First-principles data

| crystal | system | functional | remark | A_iso(⁶⁹Ga) [MHz] | ⁶⁹Ga hyperfine tensor eigenvalue closest to zero [MHz] | ⁶⁹Ga HFC tensor principal value of intermediate magnitude [MHz] | largest-magnitude ⁶⁹Ga A-tensor principal component [MHz] |
|---|---|---|---|---|---|---|---|
| a-GaZnO (Ga:Zn = 2:1) | Ga atom (neighbours O at 1.86, 1.89, 1.95, 1.95 and 1.99 Å; nearest metal Ga at 2.81 Å; 4.81 Å from the defect) at an O vacancy (charge +1; the missing O was bonded to 2 Ga and 1 Zn; nearest metals Zn at 1.9 Å, Ga at 2.1 Å, Ga at 2.3 Å, Ga at 3.5 Å and Zn at 3.8 Å) | r2SCAN | not checked against measurements; a learned potential made the glass; this method's Ga and In couplings were 30 to 70% too small in two measured radicals; the isotropic part lacks core polarization; this form is never the stable one in HSE06 | 40.5 | 38.0 | 38.3 | 45.1 |